With SG4, we obtain for orthorhombic Rb2K2SrCa3Sb4 (space group Fmm2, no. 42) (remark: doubtful) a directionally averaged hole effective mass (harmonic mean) of 2.311 m_e. With LDA, we obtain for monoclinic Cs4TeSeS4 (space group Cm, no. 8) a directionally averaged hole effective mass (harmonic mean) of 1.615 m_e and an energy of mixing ΔE_mix (reference states: Cs2SeS2 and Cs2TeS2, both in space group Cmc21) of 1.996 meV atom⁻¹.